Computed values

Calculations on the (100) surface of InAlAsSb (Pmmn) (22.5 Å film) with GAM (remark: doubtful) yield a density of states within about 0.2 eV of the Fermi level of 0.385 states/eV per atom.
Calculations on Al₆CuCo (Pmmm, orthorhombic) with TM yield a density of states within about 0.4 eV of the Fermi level of 0.451 states/eV per atom.